DFT results

At the DFT (r2SCAN) level, Cu as a dilute alloying solute in TiTa2N2 (R-3m, #166) shows a ΔH_sol(Cu) of 1.46 eV, a copper solution energy E_sol at saturation of 1.46 eV, a Cu solute misfit volume ΔV of -2.2 Å^3 and a ΔH_sol(saturation) − ΔH_sol(elemental reference) of 0.00 eV. At the DFT-PBEsol level, Cu as a dilute alloying solute in ZrTa2C3 (C2/m, #12) shows a ΔH_sol(Cu) of 2.67 eV, a copper solution energy E_sol at saturation of 2.67 eV, a Cu solute misfit volume ΔV of 8.5 Å^3 and a ΔH_sol(saturation) − ΔH_sol(elemental reference) of 0.00 eV. According to DFT (r2SCAN), a dilute Cu solute in W5Si3 (P4/nmm) has a ΔH_sol(Cu) of 0.64 eV, a copper solution energy E_sol at saturation of 0.64 eV, a Cu solute misfit volume ΔV of 0.1 Å^3 and a ΔH_sol(saturation) − ΔH_sol(elemental reference) of 0.00 eV. At the DFT-PBEsol level, Cu as a dilute alloying solute in VW3C4 (P63/mmc, #194) shows a ΔH_sol(Cu) of 2.36 eV, a copper solution energy E_sol at saturation of 2.36 eV, a Cu solute misfit volume ΔV of 0.7 Å^3 and a ΔH_sol(saturation) − ΔH_sol(elemental reference) of 0.00 eV. At the DFT (r2SCAN) level, Cu as a dilute alloying solute in Ti8C2N5 (Immm, #71) shows a ΔH_sol(Cu) of 3.31 eV, a copper solution energy E_sol at saturation of 3.31 eV, a Cu solute misfit volume ΔV of -0.2 Å^3 and a ΔH_sol(saturation) − ΔH_sol(elemental reference) of 0.00 eV. At the DFT (r2SCAN) level, Cu as a dilute alloying solute in FeCoB (P4/mbm, #127) shows a ΔH_sol(Cu) of 0.37 eV, a copper solution energy E_sol at saturation of 0.37 eV, a Cu solute misfit volume ΔV of 1.8 Å^3 and a ΔH_sol(saturation) − ΔH_sol(elemental reference) of 0.00 eV. According to DFT (r2SCAN), Cu as a dilute alloying solute in HfTaNbC3 (C2/c, #15) has a ΔH_sol(Cu) of 3.13 eV, a copper solution energy E_sol at saturation of 3.13 eV, a Cu solute misfit volume ΔV of 8.7 Å^3 and a ΔH_sol(saturation) − ΔH_sol(elemental reference) of 0.00 eV. At the DFT (r2SCAN) level, Cu as a dilute alloying solute in YCoC (P42/mmc, #131) shows a ΔH_sol(Cu) of 0.23 eV, a copper solution energy E_sol at saturation of 0.40 eV, a Cu solute misfit volume ΔV of 1.5 Å^3 and a ΔH_sol(saturation) − ΔH_sol(elemental reference) of 0.17 eV. At the DFT (r2SCAN) level, Cu as a dilute alloying solute in Re3B4 (P63/mmc, #194) shows a ΔH_sol(Cu) of 1.79 eV, a copper solution energy E_sol at saturation of 1.79 eV and a Cu solute misfit volume ΔV of -0.3 Å^3. According to DFT (r2SCAN), Cu as a dilute alloying solute in VW4 (I4/m, #87) has a ΔH_sol(Cu) of 1.86 eV, a copper solution energy E_sol at saturation of 1.86 eV, a Cu solute misfit volume ΔV of -3.0 Å^3 and a ΔH_sol(saturation) − ΔH_sol(elemental reference) of 0.00 eV. At the DFT (r2SCAN) level, a dilute Cu solute in HfTaIr6 (Fm-3m) shows a ΔH_sol(Cu) of 0.44 eV, a copper solution energy E_sol at saturation of 0.44 eV, a Cu solute misfit volume ΔV of -1.5 Å^3 and a ΔH_sol(saturation) − ΔH_sol(elemental reference) of 0.00 eV. According to DFT (r2SCAN), Cu as a dilute alloying solute in HfTi2C (Cmmm, #65) has a ΔH_sol(Cu) of 1.42 eV, a copper solution energy E_sol at saturation of 1.81 eV, a Cu solute misfit volume ΔV of 8.7 Å^3 and a ΔH_sol(saturation) − ΔH_sol(elemental reference) of 0.39 eV. At the DFT (r2SCAN) level, a dilute Cu solute in Nb5Si2N8 (P-6m2) shows a ΔH_sol(Cu) of 0.91 eV, a copper solution energy E_sol at saturation of 0.91 eV, a Cu solute misfit volume ΔV of -0.7 Å^3 and a ΔH_sol(saturation) − ΔH_sol(elemental reference) of 0.00 eV. According to DFT (r2SCAN), Cu as a dilute alloying solute in Fe3Co4Zn (Im-3m, #229) has a ΔH_sol(Cu) of 0.07 eV, a copper solution energy E_sol at saturation of 0.22 eV, a Cu solute misfit volume ΔV of -0.6 Å^3 and a ΔH_sol(saturation) − ΔH_sol(elemental reference) of 0.15 eV. According to DFT (r2SCAN), Cu as a dilute alloying solute in TcOs3 (P63/mmc, #194) has a ΔH_sol(Cu) of 1.08 eV, a copper solution energy E_sol at saturation of 1.08 eV, a Cu solute misfit volume ΔV of -1.6 Å^3 and a ΔH_sol(saturation) − ΔH_sol(elemental reference) of 0.00 eV. At the DFT (r2SCAN) level, Cu as a dilute alloying solute in Hf3CoSi3 (C2/m, #12) shows a ΔH_sol(Cu) of -0.08 eV, a copper solution energy E_sol at saturation of 0.20 eV, a Cu solute misfit volume ΔV of 1.5 Å^3 and a ΔH_sol(saturation) − ΔH_sol(elemental reference) of 0.28 eV.